First-principles data

Ra2YOsO6 in Fm-3m / DFT (r2SCAN) / formation energy from the elements: -2.71 eV per atom
BaGeO₂S in #63 / DFT (r2SCAN) / formation energy from the elements: -2.06 eV per atom
Zr₂CoAl₃ in #166 / DFT (r2SCAN) / formation energy from the elements: -0.55 eV per atom
Sr2UN3 in Fddd / DFT (r2SCAN) / formation energy from the elements: -1.39 eV per atom
FeGaAl in #47 / DFT (r2SCAN) / formation energy from the elements: -0.17 eV per atom
Ce3Pd3Bi4 in I-43d / r2SCAN+rVV10 / formation energy from the elements: -0.89 eV per atom
BaPt₂GaGe in #107 / DFT (r2SCAN) / formation energy from the elements: -0.81 eV per atom
Ca₃IrZn₂ in #62 / DFT (r2SCAN) / formation energy from the elements: -0.38 eV per atom
ordered PbI₁.₅Cl₀.₅ in #164 / r2SCAN+rVV10 / formation energy from the elements: -0.88 eV per atom
Ni₂P in #225 / DFT (r2SCAN) / formation energy from the elements: -0.52 eV per atom; vs measured: Ni2P (P-62m): formation enthalpy -0.636 eV/atom (298 K)
Rb₂TlAlF₆ in #225 / DFT (r2SCAN) / formation energy from the elements: -3.18 eV per atom
Sc₃Ag in #74 / DFT (r2SCAN) / formation energy from the elements: -0.13 eV per atom
TiV₃Al₂ in #129 / DFT (r2SCAN) / formation energy from the elements: -0.25 eV per atom
Hf₄Ti₃Nb in #25 / DFT (r2SCAN) / formation energy from the elements: 0.05 eV per atom
Am5V2O12 in C2/m / r2SCAN+U / formation energy from the elements: -3.09 eV per atom
Zr3TlS in Cmcm / DFT (r2SCAN) / formation energy from the elements: -0.86 eV per atom
TaMo in #221 / DFT (r2SCAN) / formation energy from the elements: -0.20 eV per atom
Y₂IrAg in #123 / DFT (r2SCAN) / formation energy from the elements: -0.62 eV per atom
U₃Np₂P₂ in #12 / DFT (r2SCAN) / formation energy from the elements: -0.65 eV per atom
Sr₆N₃Cl₂F in #164 / DFT (r2SCAN) / formation energy from the elements: -1.81 eV per atom
Ca2MgRh2 in Immm / DFT (r2SCAN) / formation energy from the elements: -0.42 eV per atom
Y₈Ga₃Te₄Se in #166 / r2SCAN+rVV10 / formation energy from the elements: -1.34 eV per atom
Li₃HoSb₂ in #164 / DFT (r2SCAN) / formation energy from the elements: -0.96 eV per atom
Lu(OH)₃ in #148 / DFT (r2SCAN) / formation energy from the elements: -2.08 eV per atom
CeAgNSe in P4/nmm / DFT (r2SCAN) / formation energy from the elements: -1.25 eV per atom
TaCrGaC in #164 / DFT (r2SCAN) / formation energy from the elements: -0.33 eV per atom
V₃Mo₅ in #123 / DFT (r2SCAN) / formation energy from the elements: -0.13 eV per atom
Fe2Sb3Te in Pm / DFT (r2SCAN) / formation energy from the elements: 0.03 eV per atom
V₃(P₂S₆)₂ in #5 / r2SCAN+rVV10 / formation energy from the elements: -0.66 eV per atom
NbNi₄Al₃ in #166 / DFT (r2SCAN) / formation energy from the elements: -0.52 eV per atom
La6CO2N3 in C2/m / DFT (r2SCAN) / formation energy from the elements: -1.86 eV per atom
NaCdAlF₆ in #62 / DFT (r2SCAN) / formation energy from the elements: -3.24 eV per atom